HSE06 predicts that a neutral phosphorus-site vacancy (V(P)) in SrRuP (P4/nmm) (simulation box of 24 atoms) has an electronic DOS in a window of about ±0.4 eV centered on the Fermi energy of 0.447 states/eV per atom.